First-principles data

r²SCAN+rVV10 gives trifluoroacetylacetone (enol) adsorbed on Ir(111), with a quarter layer of O in fcc hollows (2×2) (0.98 intact molecules per nm²) (remark: a bond of the surface opens) a shortest bond from adsorbate O to surface Ir of 2.16 Å, a shortest bond from adsorbate C to surface Ir of 2.13 Å, a shortest bond from adsorbate C to surface O of 1.32 Å, a largest C-O bond length change upon adsorption of 0.191 Å, a largest change in C–C bond distance upon adsorption of 0.186 Å and a largest O-H bond length change upon adsorption of -0.055 Å.